Computed values

crystal  symmetry  system  method  remark  result
(100) silicon with a 2×1 dimer reconstruction and every dimer atom singly F-terminated  -  etch step (*Si)2CF2 → the surface without it + CF2(g) (CF2 leaving; once the site has reacted with 1 F2; C in place of the reacting Si atom), cell area 1.18 nm²  rev-vdW-DF2//r2SCAN+rVV10  r2SCAN+rVV10 missed its lab check on barriers; no saddle was found  activation barrier 3.24 eV
amorphous In2O3  -  hydroxyl's O at interstitial H (charge +1)  LAK ΔSCF on r2SCAN geometries  a learned potential made the glass; some sites aren't minima in HSE06; some sites include a lasting rearrangement of the glass  1-standard-deviation spread of the O 1s XPS chemical shift over 29 sites 0.38 eV
a-InGaZnO (In:Ga:Zn = 3:2:1)  -  O atom (neighbours Ga at 1.87 Å (which has 4 O), In at 2.18 Å (6 O), In at 2.28 Å (6 O), In at 2.31 Å (6 O)), quenched structure 5, no defects, broadening of 1 eV, energy axis shifted so the ZnO peak matches experiment  r2SCAN with a full core hole  not checked against measurements; a learned potential made the glass  absolute height of the 1st of 2 peaks in the oxygen K-edge absorption spectrum 1.27 Mb; O K-edge absorption cross section at the 2nd of 2 peaks 0.85 Mb
InGaZnO4 (amorphous, surface OH: 6.9 nm⁻²)  -  band of the O-H stretch of OH bonded to Ga (one mode per cell) at the reacting site after the step O-H* + SiMe3(NMe2) → O-SiMe3* + HNMe2, 1.2 nm² surface cell  r2SCAN+rVV10  not checked against measurements; one small patch, and a learned potential made the glass; the product may have lower forms  out-of-plane IR intensity per cell 2.6 km/mol
Si0.5Ge0.5(100) passivated with OH on the Si end and H on the Ge end of every dimer, switching sides from one dimer to the next in the row  -  Hf atom (bonded to 4 Cl, and to O of the surface) of intact adsorbed HfCl4, coverage 0.82 × 10¹⁴ cm⁻²  r2SCAN on r2SCAN+rVV10 geometries  one random arrangement of the alloy; less sure, as electrons probably drifted into a level that the hole pulls down  Q_Bader of Hf (final state, incl. core-hole charge) 2.39 e; extra electrons in the adsorbate's Bader volumes with the core hole relative to the ground state (overestimate of charge transfer) 0.25
oxidative attack of H2O2 on the Si–Si bond of Si(SiH3)F2–SiH3 (a cluster representing silicon) in water  -  1 extra explicit H2O, etchant concentration 1 mol/L, multi-step oxidative route  ωB97M-V/SMD//B3LYP-D4  this method missed its lab check; the change with temperature is unreliable  maximum Gibbs energy rise from the reactants or any minimum to a later transition state at 80 °C 108.5 kJ mol⁻¹; log10 of the pseudo-first-order Eyring rate constant per bond in s⁻¹ at 80 °C and 1 mol/L etchant -3.2
gaseous HfMe(OMe)  -  name: methoxo(methyl)hafnium  binary-encounter-Bethe (BEB) theory on G0W0 levels//ωB97X-D3(BJ)  not checked against measurements  maximum total electron ionization cross section σ_max 14.4 Å²; electron energy E_max at peak ionization cross section 65 eV
hafnon (hafnium silicate)  -  interstitial As, in the lowest-energy configuration along its migration path  GGA-PBEsol  a rival form or path lies close; not checked against measurements  lowest eigenvalue of the elastic dipole tensor in charge state +3, with the Fermi level at the VBM (positive for lattice expansion) 13.4 eV; intermediate principal component of the defect elastic dipole in charge state +3, Fermi energy at the valence-band maximum, positive for a defect that expands the host 24.5 eV; maximum eigenvalue of the elastic dipole tensor Pij for q = +3 and EF = E_VBM (positive = expansive) 30.5 eV
wurtzite AlN  P63mc  Hf on Al's site next to a vacancy of N, charge +1, spin 1/2, about Cs symmetry, nucleus: Al with 3 N at 1.86 to 1.89 Å, 2.98 Å from the atom with the most spin  r2SCAN on HSE06 geometries  the isotropic part lacks core polarization  isotropic ²⁷Al HFCC -35.1 MHz; ²⁷Al dipolar hyperfine coupling b (A∥ = a_iso + 2b) -2.33 MHz
clean Ge(001)-(2×1) surface  -  reaction InCH3(g) → InCH3* (adsorption of a growth species), 2.56 nm² supercell  rev-vdW-DF2//r2SCAN+rVV10  not checked against measurements  energy of adsorption (negative when energetically favourable) -1.68 eV
indium zinc oxide (amorphous, 5 In per 1 Zn)  -  O atom (bonded to 3 In and 1 Zn; to 3 In without the defect; 2.93 Å from the defect) at interstitial H (charge -1; as a hydroxyl; nearest metals In at 2.6 Å, In at 2.6 Å, In at 2.7 Å, Zn at 2.9 Å and In at 2.9 Å)  r²SCAN  such values missed their lab check; a learned potential made the glass; it may ionize in a larger cell; metals trap two of the electrons, and in HSE06 such forms are almost never as stable as charge +1; includes a lasting rearrangement of the glass  nuclear quadrupole coupling constant C_Q of ¹⁷O -1.99 MHz; electric-field-gradient (EFG) asymmetry η 0.49
vitreous GeS2  -  one CO2 molecule, at one cell's bottleneck, in a ring of 10 Ge and 10 S atoms, centred 2.76 Å from the nearest atom of the undisturbed glass, closest contact O to S 2.96 Å  r2SCAN on r2SCAN+rVV10 geometries  not checked against measurements; a learned potential made the glass  permeation barrier (highest point on the lowest-barrier path through the glass, relative to the free gas) 0.20 eV; ETS − E_min for diffusion (TS: highest point of the easiest path through the glass, min: lowest-energy site) 0.37 eV
polar orthorhombic (Pca21) HfO2 with Ce on 12.5% of the cation sites  -  coherent with the (001) plane of the polar phase at -2% biaxial strain, in its own most stable orientation, one SQS supercell (Hf28Ce4O64)  LDA  not checked against measurements  minimum pseudocubic lattice parameter 4.932 Å; length of the middle pseudocubic axis 5.114 Å; longest pseudocubic lattice parameter 5.244 Å
zinc-blende GaP  F-43m  Zn on Ga's site next to Zn on Ga's site, charge -1, spin 1/2, about C2v symmetry, nucleus: Ga with 4 P at 2.34 to 2.37 Å, 4.5 Å from the atom with the most spin, mean of 4 alike  HSE  probably depends on the cell's size  spin density integrated over the atom's Voronoi cell -0.001 electrons; atomic s spin population ρs (PAW sphere) -0.001 electrons; l = 1 component of the spin population in the atom's PAW sphere -0.002 electrons; integrated d spin density inside the atomic PAW sphere 0.003 electrons
alpha-alumina  -  complex formed by the O self-interstitial and a Hf dopant on an Al site, charge 0, spin 1/2, about C1 symmetry, nucleus: O with 4 Al at 1.86 to 1.98 Å, 2.27 Å from the atom with the most spin  DD-PBE0 on HSE06 geometries  this charge is never the stable one  ¹⁷O A_iso -21.7 MHz; ¹⁷O dipolar hyperfine coupling T (A∥ = a_iso + 2T) -6.31 MHz; eQV_zz/h at the ¹⁷O nucleus 2.12 MHz; spin density integrated over the atom's Voronoi cell 0.034 electrons
PtAl2  Fm-3m  Ni on Pt's site  RPBE on r2SCAN geometries  not checked against measurements  solution energy of Ni relative to bulk Ni and bulk Pt 1.41 eV
rutile germanium dioxide  P42/mnm, No. 136  vanadium dopant on a Ge site, each chemical potential set to the energy per atom of the pure element  HSE  a hybrid suits this metal reservoir poorly; not checked against measurements  formation energy (EF = Eg/2) -2.73 eV; thermodynamically stable charge state at EF = E_VBM + Eg/2 0.00 e; defect formation energy at the valence band maximum (q = +1) -3.47 eV; defect formation energy at the valence band maximum (q = 0) -2.73 eV; defect formation energy at the valence band maximum (q = -1) -0.04 eV
(101) surface of α-cristobalite SiO2 with 4.9 Q³ silanols/nm²  -  band of the antisymmetric deformation of CH3 bonded to N (12 modes per cell) at the reacting site after the step O-H* + HfCp(NMe2)3 → O-Hf(NMe2)3* + CpH, 1.6 nm² surface cell  r2SCAN+rVV10  such values missed their lab check in r2SCAN+rVV10; the product may have lower forms  mean harmonic wavenumber weighted by IR intensity 1479 cm⁻¹; ν̃_harm with H replaced by ²H 1065 cm⁻¹
C_Si–F complex near the interface between SiO2 and the polar faces of 4H-SiC  -  depth 3.2 Å in the 4H-SiC, SiO2 on Si-face (0001), interface 1  HSE  one site in one model; includes a wider rearrangement of the stack; not checked against measurements  binding energy (positive if bound) relative to interstitial F 7.3 Å into the 4H-SiC, Fermi level at the VBM of 4H-SiC 3.19 eV
indium gallium oxide (amorphous, 2 In per 1 Ga)  -  In atom (bonded to 7 O; 3.75 Å from the defect) at interstitial H (charge -1; as a hydroxyl; nearest metals Ga at 2.3 Å, In at 2.4 Å, In at 2.5 Å, In at 2.7 Å and In at 2.8 Å)  r²SCAN  not checked against measurements; a learned potential made the glass; it may ionize in a larger cell; metals trap two of the electrons, and in HSE06 such forms are almost never as stable as charge +1; without the cell's charged background, about 0.2 eV higher per unit of positive charge; with the core hole its sign may differ  In 1s binding energy shift without final-state effects, relative to the In average in the defect-free film -0.05 eV; In 1s binding energy shift in the initial-state approximation, relative to the same atom without the defect 0.10 eV
interstitial F atom beneath the Al3Ti(110) surface with Al termination  -  weakest-bound F at 5.7 atoms/nm² (4/cell), most stable site at 2.15–5 Å depth, others still adsorbed  rev-vdW-DF2  -  largest F-induced displacement of a host atom (all F atoms in the cell combined) 1.35 Å; E_strain of the host lattice (whole cell, due to all F atoms) 2.05 eV
the transition state of the gas-phase ligand exchange ZrHF3 + SiH4 → ZrH2F2 + SiH3F  -  singlet path  ωB97X-D3(BJ)  -  imaginary frequency ν‡ (absolute value) 236 cm⁻¹; Zr–Si bond length (additional bond between the reactants) 2.77 Å; bond order (Mayer) of the additional Zr···Si bonding interaction between the reactants 0.32; Zr–H bond length (additional bond between the reactants) 2.36 Å; bond order (Mayer) of the additional Zr···H bonding interaction between the reactants 0.15; overall charge on the first reactant's atoms by Hirshfeld (stockholder) partitioning -0.07 e
pristine Pt(111)  -  Cl atom (in BCl2; bonded to B, and to Pt of the surface) of the adsorbed product of the step BCl3 → BCl2* + Cl*, coverage 0.94 × 10¹⁴ cm⁻²  RPBE ΔSCF on r2SCAN+rVV10 geometries  its lab check passed, but had no case like this; the program warned about the relaxation's electronic state; the product may have lower forms  Cl 2p3/2 core-level binding energy relative to EF (calibrated against one experimental peak) 198.56 eV
borophosphosilicate glass (BPSG) with 3 B and 2 P atoms per 14 Si atoms (Si28B6P4O75 cell)  -  reaction Si-O + H2S → Si-SH + H-O of one molecule with one Si-O bond, at one 1.6 Å bond selected for low product energy, attacked Si coordinated by 4 O, leaving O by 1 B and 1 Si, Si–O–B angle 140°  r2SCAN on r2SCAN+rVV10 geometries  barely checked against measurements; the glass is a bond-switching model; probably about 0.2 eV too low, to judge by coupled cluster on molecules  ΔE‡ (relative to the separated gas molecule and glass) 2.36 eV; activation energy relative to the molecule's lowest-energy state next to the bond 2.42 eV
a-InGaZnO (In:Ga:Zn = 4:1:1)  -  O atom (bonded to 2 In and 1 Ga; 3.33 Å from the defect) at an O vacancy (charge +2; the missing O was bonded to 3 In and 1 Ga; nearest metals Ga at 2.3 Å, In at 2.6 Å, In at 2.6 Å, In at 2.6 Å and Zn at 2.7 Å)  r²SCAN  not checked against measurements; a learned potential made the glass; without the cell's charged background, about 0.2 eV higher per unit of positive charge; with the core hole its sign may differ  O 1s binding energy shift without final-state effects, relative to the O average in the defect-free film -0.53 eV; O 1s binding energy shift in the initial-state approximation, relative to the same atom without the defect 0.37 eV
the reactant complex of the gas-phase protolysis Mo(NH2)Cl4 + NH3 → Mo(NH2)2Cl3 + HCl  -  doublet  PW6B95-D3(BJ)//ωB97X-D3(BJ)  not checked against measurements  ΔH(298 K) relative to separated reactants -89.4 kJ mol⁻¹
O2_i molecule in a-In-Ga-Zn-O at an In:Ga:Zn atomic ratio of 2:1:2  -  at the edge of a void, where it stays an S = 1 O2 molecule at net charge 0, neither O attached to a metal, electron chemical potential at the CBM, O2 gas reservoir  HSE06 (relaxed in HSE06)  a learned potential made the glass; not checked against measurements, and a related check on crystals missed; without dispersion; one site in one model; includes a lasting rearrangement of the glass  charged-state formation energy (q = 0) 1.30 eV
H interstitial in 1:1:1 (In:Ga:Sn) amorphous In-Ga-Sn oxide  -  mean of the values at the individual sites  HSE  a learned potential made the glass; not checked against measurements; in r2SCAN it would probably ionise first at some sites  lowest saddle-point energy relative to the initial site for one H hop between metals, q = -1 0.69 eV
4H-silicon carbide  -  complex formed by the C self-interstitial and a Mg dopant on a Si site, lowest-energy structure taken separately for each charge  HSE  not checked against measurements  charge-state -1 relaxation volume, Fermi level pinned to the valence band edge 17.6 Å^3; ΔV_rel (q = -1, EF = EC) 17.3 Å^3; change in formation energy per unit tensile biaxial strain in the (001) plane for charge state -1 with the Fermi level at the valence band maximum -490 meV/%; strain sensitivity of the defect formation energy under [100] uniaxial tensile stress, signed minimum over orientations (q = -1, Fermi level at VBM) -336 meV/%; upper limit over orientations of the formation energy vs. tensile strain slope, uniaxial stress along [100], charge -1, Fermi energy at the valence band edge -123 meV/%
RuCl4* → RuCl3* + Cl* on the Al-terminated RuAl(100) surface with 2.8 CH3CH(CH2)CH3/nm² preadsorbed  -  supercell area of 1.07 nm²  r2SCAN+rVV10//rev-vdW-DF2  the same calculation in rev-vdW-DF2 missed its lab check on clean surfaces' barriers; may be bound too weakly, as this method favours another spin  energy of the activated complex relative to the reactant in the gas phase -5.39 eV; ΔΔE_TS (covered − clean, each vs. gas phase) 1.08 eV
aqueous conversion of [Hf(C4H5NO4)(OH)2(H2O)3] (dodecahedral, singlet, ligand bound by 1 amine N and 2 carboxyl O) to [Hf(C4H5NO4)(OH)2(H2O)] (octahedral, singlet, ligand bound by 1 amine N and 2 carboxyl O)  -  balanced by liquid water; ligand, in any protonation state: iminodiacetate  ωB97M-V/SMD//B3LYP-D4 with no outer waters  not checked against measurements  ΔG° at 25 °C -11.2 kJ mol⁻¹
amorphous In-Zn oxide (In:Zn = 1:3)  -  Zn atom (bonded to 4 O; 3.94 Å from the defect) at two interstitial H from a split H2 (charge 0; as one H on metal and a hydroxyl; the metals nearest to either H are Zn at 1.6 Å, Zn at 1.7 Å, Zn at 2.5 Å, Zn at 2.5 Å and In at 2.7 Å)  r²SCAN  not checked against measurements; a learned potential made the glass; includes a lasting rearrangement of the glass; with the core hole its sign may differ  Zn 1s binding energy shift without final-state effects, relative to the Zn average in the defect-free film -0.20 eV; Zn 1s binding energy shift in the initial-state approximation, relative to the same atom without the defect 0.12 eV